First-principles data

| formula | symmetry | system | theory | remark | result |
|---|---|---|---|---|---|
| La$_4$Ti$_3$O$_{12}$ | #2 | - | r2SCAN | has imaginary modes | most imaginary phonon frequency -188 cm-1; highest phonon frequency 735 cm-1; highest longitudinal phonon frequency at gamma 734 cm-1 |
| La$_2$Al$_4$O$_9$ | #55 | hole carriers | HSE06 + spin-orbit coupling | The holes are so heavy that they may hop rather than move in bands, which the calculation assumes | highest power factor over relaxation time (300 K) 14 ×10¹⁰ W/(m K² s); highest power factor over relaxation time (600 K) 14 ×10¹⁰ W/(m K² s); highest power factor over relaxation time (900 K) 15 ×10¹⁰ W/(m K² s) |